Crystal  Symmetry  Case  Method  Remark  Volume [Å³/atom]
MnCoGe  P63/mmc  -0.75% uniaxial strain along [11-20]  r²SCAN  doubtful  13